{"compound": "SbICl6", "space_group": "No. 113", "method": "rev-vdW-DF2", "mean atomic volume [A^3/atom]": 33.3}
{"compound": "RaIrNiSe6", "space_group": "No. 187", "method": "PET-MAD-S 1.6 (machine-learned potential)", "remark": "doubtful: it relaxed to a cell whose proportions differ from the given one's by over 8%", "mean atomic volume [A^3/atom]": 26.0}
{"compound": "PbGe2SSe2", "space_group": "No. 44", "system": "at 4 GPa", "method": "LAK", "mean atomic volume [A^3/atom]": 24.8}
{"compound": "LaAg2O4", "space_group": "No. 88", "system": "-0.75% biaxial strain in the (001) plane", "method": "PET-MAD-S 1.6+D3(BJ) (machine-learned potential)", "mean atomic volume [A^3/atom]": 13.4}
{"compound": "MgCoNi3O8", "space_group": "No. 166", "system": "+1.5% biaxial strain in the (11-20) plane", "method": "HISS", "mean atomic volume [A^3/atom]": 10.1}
{"compound": "ordered Ga0.5Al0.5Se0.875S0.125", "space_group": "No. 156", "method": "PET-MAD-S 1.6+D3(BJ) (machine-learned potential)", "mean atomic volume [A^3/atom]": 24.2}
{"compound": "CoPtNi2Si4", "space_group": "I4mm", "system": "-2.4% biaxial strain in the (001) plane", "method": "DFT (r2SCAN)", "mean atomic volume [A^3/atom]": 11.7}
{"compound": "Hf3Zr3CoSb2", "space_group": "No. 189", "method": "SG4", "mean atomic volume [A^3/atom]": 20.3}